[rVV10] C6Br4O6Ru2 (C2/m), +1.2% shear strain between [100] and [010]: elastic strain energy = 0.048 meV atom⁻¹, shearing stress = 0.068 GPa
[vdW-DF-C09] Hf₃N₄Nb₃O₆ (Amm2) (remark: doubtful: the average over energy may be far from the value at the Fermi level itself, and can even change the other way): DOS within ~0.4 eV of E_F = 0.284 states/eV per atom
[PBEsol] Y6Te2S (C2/m) (remark: doubtful: the cell's symmetry or starting geometry may have kept it from a lower structure): volume per atom = 28.9 Å³ per atom
[PBEsol] Al₃BP₄ (R3m): volume per atom = 18.2 Å³ per atom
[rVV10] Al₅FeHf (P4/mmm), (110) in-plane biaxial strain of -1.2% (remark: doubtful: the average over energy may be far from the value at the Fermi level itself, and can even change the other way): DOS within ~0.2 eV of E_F = 0.390 states/eV per atom
[r2SCAN] ZnTlN3O6 (R3): CBM effective mass = 2.95 m₀
[MACE-MPA-0 (machine-learned potential)] Ti2MoPd (P4/mmm): E_f = -0.43 eV/atom
[PBEsol] PbSn5Te6 (C2/m): E_f = -0.29 eV/atom
[PBEsol] Al₅Sb₃Te₃ (Pmm2), (001) in-plane biaxial strain of +1.5%: elastic strain energy = 2.799 meV atom⁻¹, half-trace of the in-plane stress tensor (compression negative) = 0.968 GPa
[PET-OMat-S (machine-learned potential)] GeRu₂ (P6₃/mmc): volume per atom = 14.2 Å³ per atom
[PET-OMat-S (machine-learned potential)] Ru₄Ti₅W (P4/mmm): E_f = -0.59 eV/atom
[r2SCAN] As₂Cd (I4₁22), (110) in-plane biaxial strain of -1%: energy at which optical absorption first reaches 10 per micrometre = 1.903 eV, reflectance at 589 nm = 43.55 %, real refractive index (589 nm) = 4.732, extinction coefficient k at 589 nm = 0.823, real refractive index (193 nm) = 1.289, extinction coefficient k at 193 nm = 2.255
[PBEsol+DMFT] Fe₄NiPt₄ (I4/mmm), P = 16 GPa: calculated energy band gap = 0.00 eV
[LDA] Ni₂Se (Cmcm), uniaxial [001] strain of +2%: DOS within ~0.2 eV of E_F = 1.131 states/eV per atom
[PBEsol] CoFe₄Se₈ (C2/m): E_f = -0.35 eV/atom
[PBEsol] Au₂Lu (P6/mmm): density = 15.83 g cm⁻³, average distance from each atom to its closest neighbor = 2.824 Å, cell length a = 4.638 Å, c-axis lattice parameter = 3.204 Å, mean distance between the lutetium site and the 14 closest atoms = 3.132 Å
[rVV10] CNNaO (Cm): volume per atom = 13.8 Å³ per atom
[WC] Zr3As4 (I-43d), -2.4% uniaxial strain along [001]: DOS within ~0.4 eV of E_F = 0.262 states/eV per atom
[HSE06] ordered K₀.₇₅Na₀.₂₅NbO₃ (Im-3m), (111) in-plane biaxial strain of -3.6%: calculated energy band gap = 2.83 eV
[PBEsol] ε-OTi: K_0 = 239 GPa
[r²SCAN+rVV10] AgAlCa₂Te₄ (I-42m): directionally averaged hole effective mass (harmonic mean) = 2.201 m₀
[mBJ] AgAlGeS₄ (P1): CBM effective mass = 1.99 m₀
[r2SCAN] Cu₃O₂ (R-3m): volume per atom = 12.6 Å³ per atom
[PBEsol] BNbRh₃ (Pm-3m): K_0 = 259 GPa
[MACE-MPA-0 (machine-learned potential)] HfTi3C2N2 (Pmmm), +1% biaxial strain in the (001) plane: volume per atom = 10.6 Å³ per atom
[r2SCAN] F₆K₂Pd (Fm-3m): Poisson's ratio (Voigt–Reuss–Hill average) = 0.292, aggregate compressional wave velocity V_P = 3.330 km/s, polycrystalline shear wave velocity = 1.805 km/s, Debye characteristic temperature from elastic data = 241.8 K
[r²SCAN+D3(BJ)] Mo₂ReS₄Se₂ (Cm), P = 4 GPa: DOS within ~0.2 eV of E_F = 0.524 states/eV per atom
[PET-OMat-S (machine-learned potential)] Cl₄I₂TeTl₂ (I4/m): K_0 = 8 GPa
[vdW-DF2] CGe₂Si (P3m1) (remark: doubtful: it includes the strain energy of another functional's geometry): E_f = 0.96 eV/atom
[PBEsol] AsIn₃S₃ (P2₁/m) (remark: without LO-TO splitting): top zone-centre optical mode = 330 cm-1
[PET-OMat-S (machine-learned potential)] S₉TeVW₄ (R3m) (remark: doubtful: it includes the strain energy of another functional's geometry): E_f = -0.72 eV/atom
[MS-PBEl] As₂Ba₂Ca₂O (I4/mmm): CBM effective mass = 0.24 m₀